First-principles data

V diffusion along the Σ7 (21-30)[0001] symmetric tilt grain boundary in hcp Ru by PBEsol (remark: the same calculation in r2SCAN missed its lab check) → solute segregation energy from the preferred site in bulk ruthenium (negative for binding) -0.47 eV